Computed values

crystal & symmetry & functional & bulk modulus B [GPa] \\
\hline
hexagonal LaNi3Pd2 & P6/mmm & r2SCAN meta-GGA & 137 \\